r2SCAN+rVV10 predicts that KScW₂O₈ (#164) has a calculated density of 4.72 g cm⁻³, an E_hull (compound itself excluded from the hull) of 68 meV per atom and a cohesive energy of the solid of 6.42 eV atom⁻¹.
r2SCAN+rVV10 predicts that PbGa₂Te₄ (#66) has a calculated density of 6.40 g cm⁻³, an E_hull (compound itself excluded from the hull) of 22 meV per atom and a cohesive energy of the solid of 3.14 eV atom⁻¹.
r2SCAN+rVV10 predicts that Sr2SnO4 (Cmce) has a calculated density of 5.77 g cm⁻³, an E_hull (compound itself excluded from the hull) of -8 meV per atom and a cohesive energy of the solid of 5.40 eV atom⁻¹.
r²SCAN gives Ca₂Au₇Al₃ (#187) a calculated density of 10.69 g cm⁻³, an E_hull (compound itself excluded from the hull) of 132 meV per atom, a cohesive energy of the solid of 3.75 eV atom⁻¹ and a D(EF) of 0.43 per eV per atom.
r2SCAN+rVV10 predicts that TlGaTe₂ (#140) has a calculated density of 7.18 g cm⁻³, an E_hull (compound itself excluded from the hull) of -75 meV per atom and a cohesive energy of the solid of 3.04 eV atom⁻¹.
r²SCAN gives FePd₆ (#166) a calculated density of 11.11 g cm⁻³, an E_hull (compound itself excluded from the hull) of 92 meV per atom, a cohesive energy of the solid of 4.20 eV atom⁻¹ and a D(EF) of 0.71 per eV per atom.
r²SCAN predicts that MnSbSe₂Cl (#12) has a calculated density of 4.84 g cm⁻³, an E_hull (compound itself excluded from the hull) of 15 meV per atom and a cohesive energy of the solid of 3.23 eV atom⁻¹.
r²SCAN gives YNi3 (R-3m) a calculated density of 7.79 g cm⁻³, an E_hull (compound itself excluded from the hull) of -3 meV per atom, a cohesive energy of the solid of 4.87 eV atom⁻¹ and a D(EF) of 0.72 per eV per atom.
r2SCAN+rVV10 gives ordered SnTe₀.₅S₀.₅ (#11) a calculated density of 5.75 g cm⁻³, an E_hull (compound itself excluded from the hull) of 37 meV per atom and a cohesive energy of the solid of 3.49 eV atom⁻¹.
r²SCAN gives CuCdAlS₃ (#8) a calculated density of 4.05 g cm⁻³, an E_hull (compound itself excluded from the hull) of 28 meV per atom and a cohesive energy of the solid of 3.79 eV atom⁻¹.
r2SCAN+rVV10 gives ordered Mg₀.₇₅Hg₀.₂₅O (#31) a calculated density of 5.40 g cm⁻³, an E_hull (compound itself excluded from the hull) of 145 meV per atom and a cohesive energy of the solid of 4.44 eV atom⁻¹.
r²SCAN predicts that YMgZn₄ (#191) has a calculated density of 5.70 g cm⁻³, an E_hull (compound itself excluded from the hull) of 0 meV per atom, a cohesive energy of the solid of 2.28 eV atom⁻¹ and a D(EF) of 0.48 per eV per atom.
r²SCAN predicts that La₃Al₂O₇ (#139) has a calculated density of 6.73 g cm⁻³, an E_hull (compound itself excluded from the hull) of 63 meV per atom, a cohesive energy of the solid of 6.72 eV atom⁻¹ and a D(EF) of 0.19 per eV per atom.
r²SCAN predicts that Sc₄GaO (#63) has a calculated density of 4.16 g cm⁻³, an E_hull (compound itself excluded from the hull) of 99 meV per atom, a cohesive energy of the solid of 4.90 eV atom⁻¹ and a D(EF) of 0.64 per eV per atom.
In experiments on Pd7Se4 (P21212), the density is 9.39 g/cm³ (annealed at 405 C). r²SCAN gives Pd₇Se₄ (#18) a calculated density of 9.11 g cm⁻³, an E_hull (compound itself excluded from the hull) of -6 meV per atom, a cohesive energy of the solid of 3.83 eV atom⁻¹ and a D(EF) of 0.44 per eV per atom.
r²SCAN gives AgMgGaTe₃ (#20) a calculated density of 5.11 g cm⁻³, an E_hull (compound itself excluded from the hull) of 14 meV per atom and a cohesive energy of the solid of 2.94 eV atom⁻¹.
Experiment gives LuAgTe2 (P3m1) a density of 8.06 g/cm³ (trigonal, CuScS2 type, X-ray). r²SCAN gives LuAgTe2 (P3m1) a calculated density of 7.22 g cm⁻³, an E_hull (compound itself excluded from the hull) of 28 meV per atom and a cohesive energy of the solid of 3.92 eV atom⁻¹.
HSE06+D3 predicts that In2BiP (I-42d) has a calculated density of 6.52 g cm⁻³ and an E_hull (compound itself excluded from the hull) of 69 meV per atom.
r²SCAN gives GeSi3O8 (P3221) a calculated density of 3.07 g cm⁻³, an E_hull (compound itself excluded from the hull) of 22 meV per atom and a cohesive energy of the solid of 6.08 eV atom⁻¹.
r²SCAN predicts that Y₃Zn₄Si₄ (#71) has a calculated density of 5.28 g cm⁻³, an E_hull (compound itself excluded from the hull) of 7 meV per atom, a cohesive energy of the solid of 3.96 eV atom⁻¹ and a D(EF) of 0.26 per eV per atom.
r2SCAN+U gives NaBi2FeO6 (P21) a calculated density of 7.75 g cm⁻³.
r²SCAN predicts that Zr₂TcIn (#123) has a calculated density of 8.22 g cm⁻³, an E_hull (compound itself excluded from the hull) of -9 meV per atom, a cohesive energy of the solid of 5.46 eV atom⁻¹ and a D(EF) of 0.26 per eV per atom.
r²SCAN predicts that Bi₄O₄Se₃ (#38) has a calculated density of 8.65 g cm⁻³, an E_hull (compound itself excluded from the hull) of 49 meV per atom and a cohesive energy of the solid of 3.46 eV atom⁻¹.
r²SCAN gives Tb₃Au₃Ga₈ (#71) a calculated density of 10.31 g cm⁻³, an E_hull (compound itself excluded from the hull) of 39 meV per atom and a D(EF) of 0.23 per eV per atom.
r²SCAN gives LiNb2O5 (Cmcm) a calculated density of 4.52 g cm⁻³, an E_hull (compound itself excluded from the hull) of 50 meV per atom, a cohesive energy of the solid of 6.33 eV atom⁻¹ and a D(EF) of 0.14 per eV per atom.
r2SCAN+rVV10 predicts that ZnSnBiAs (R3m) has a calculated density of 6.56 g cm⁻³, an E_hull (compound itself excluded from the hull) of 154 meV per atom, a cohesive energy of the solid of 2.66 eV atom⁻¹ and a D(EF) of 0.26 per eV per atom.
r2SCAN+rVV10 gives Sr₃Ga₄O₉ (#2) a calculated density of 4.77 g cm⁻³, an E_hull (compound itself excluded from the hull) of -3 meV per atom and a cohesive energy of the solid of 5.31 eV atom⁻¹.
r²SCAN predicts that Mg₄RhGa₃ (#25) has a calculated density of 4.74 g cm⁻³, an E_hull (compound itself excluded from the hull) of 68 meV per atom, a cohesive energy of the solid of 2.89 eV atom⁻¹ and a D(EF) of 0.35 per eV per atom.
r²SCAN gives V6C5 (P3112) a calculated density of 5.69 g cm⁻³, an E_hull (compound itself excluded from the hull) of -25 meV per atom, a cohesive energy of the solid of 6.67 eV atom⁻¹ and a D(EF) of 0.51 per eV per atom.
r²SCAN gives YPt2B2C (I4/mmm) a calculated density of 11.04 g cm⁻³, an E_hull (compound itself excluded from the hull) of 63 meV per atom, a cohesive energy of the solid of 6.59 eV atom⁻¹ and a D(EF) of 0.37 per eV per atom.
Experimentally, GaPO4 (P3121) has a density of 3.567 g/cm³ (trigonal). r2SCAN+rVV10 gives alpha-GaPO₄ (#152) a calculated density of 3.66 g cm⁻³, an E_hull (compound itself excluded from the hull) of -48 meV per atom and a cohesive energy of the solid of 5.34 eV atom⁻¹.
r²SCAN predicts that TaV₂C (#139) has a calculated density of 9.76 g cm⁻³, an E_hull (compound itself excluded from the hull) of 32 meV per atom, a cohesive energy of the solid of 6.69 eV atom⁻¹ and a D(EF) of 0.60 per eV per atom.